Simulation summary

At the LDA+SOC level, the (110) surface plane of Fe2Co (space group #139) (slab thickness = 4.0 Å) shows an average DOS within approximately ±0.2 eV of the Fermi level of 1.068 states/eV per atom, a max. atomic spin moment ms of 2.654 Bohr magnetons and a maximum magnitude of the site-projected orbital moment of 0.090 Bohr magnetons.

At the GGA-PBEsol level, the (110) surface plane of TaCo8 (space group #139) (slab thickness = 10.6 Å) shows an average DOS within approximately ±0.2 eV of the Fermi level of 1.150 states/eV per atom, a spin polarisation near the Fermi level of -67.93 % and a max. atomic spin moment ms of 1.554 Bohr magnetons.

According to GGA-PBEsol, Mg4PdZn2 (space group #166) has an average DOS within approximately ±0.2 eV of the Fermi level of 0.316 states/eV per atom, a Hill shear modulus of 22.06 GPa, a Young's modulus E in the Hill approximation of 58.56 GPa, an elastic constant C11 of 102.9 GPa, an elastic constant C12 of 54.23 GPa and an elastic constant C13 of 23.45 GPa.

At the HSE06 level, UCuC2 (space group #129) shows an average DOS within approximately ±0.2 eV of the Fermi level of 0.283 states/eV per atom, a spin polarisation near the Fermi level of 28.37 % and a max. atomic spin moment ms of 1.129 Bohr magnetons.